Simulation summary

m-hafnium(IV) oxide, defect pair of magnesium incorporated on the hafnium sublattice and interstitial hydrogen, charge 0, spin 1/2, about C1 symmetry, nucleus: Hf with 7 O at 2.04 to 2.27 Å, 2.1 Å from the atom with the most spin / DD-PBE0 on HSE06 geometries (remark: this charge is never the stable one; the isotropic part lacks core polarization) / ¹⁷⁷Hf isotropic hyperfine parameter a_iso: -17.4 MHz / ¹⁷⁷Hf dipolar HFC A_dip (A∥ = A_iso + 2A_dip): -0.63 MHz